Q: What does DFT (r2SCAN) give for the (Mg_Si–F_O) defect complex in alpha-quartz O2Si in P3221 (charge -1, C1 symmetry, atom: the defect's F, with 1 Si and 1 Mg as neighbours)?
A: The Si-F-Mg angle is 137 degrees.

Q: What does optB88-vdW//rev-vdW-DF2 give for Mo(NH2)Br4* dissociation to Mo(NH2)Br3* and Br* on the Mo/N termination of β-Mo2N(001) (remark: the same calculation in rev-vdW-DF2 missed its lab check)?
A: The E_a from the adsorbed reactant is 0.10 eV.

Task: estimate the ωB97X-D3(BJ) result for the gas-phase silylation Ni(CH2CHCH2)2 + Si2H6 → Ni(CH2CHCH2)(SiH3) + SiH3CH2CHCH2.
Answer: new Ni–Si bond length in the first product 2.24 angstrom, BO_Mayer(Ni–Si) of the new bond in product 1 0.82, Ni Hirshfeld charge (first product) 0.12 e, interatomic distance R(Si-C) of the newly created bond in the second product 1.88 angstrom, MBO of the newly formed Si–C bond in product 2 1.03 and Hirshfeld (stockholder) charge on the second product's Si atom 0.31 e

Task: estimate the CCSD(T) with measured sublimation enthalpies result for the reaction MoO2Br2(g) + 3 SiH4(g) → Mo(s) + SiBr2(g) + 2 SiH3OH(g) + 2 H2(g).
Answer: Δ_rH(298 K) -1.95 eV